Calculated properties

α-Al2O3 [R-3c, #167], N(i), overall spin moment 0 μB when the defect charge is +3, 1 μB when it is +2 / r2SCAN (remark: the same atoms are lower as another defect; a lower electronic state was found; such energies were too low in their lab check) / vertical luminescence energy for conduction-band electron capture, initial defect charge +3: 1.54 eV / vertical hole photoionization energy of the defect in charge state +3: 5.61 eV
α-quartz SiO2, Zr(Si)-H(i), overall spin moment 0 μB when the defect charge is +1, 1 μB when it is 0 / HSE06 (remark: one charge is never the lowest (negative U); such energies were too low in their lab check) / vertical luminescence energy for conduction-band electron capture, initial defect charge +1: 0.81 eV / vertical absorption energy for exciting an electron from the defect at charge 0 to the conduction band: 3.60 eV / vertical optical emission energy, defect to valence band, charge 0 before capture: 4.22 eV / vertical hole photoionization energy of the defect in charge state +1: 7.01 eV